Calculated properties

Formula & Symmetry & Functional & Magnetic moment [μB per atom] \\
\hline
monoclinic ordered Ti2In0.5Al0.5 & C2/m, no. 12 & r2SCAN & 0.00 \\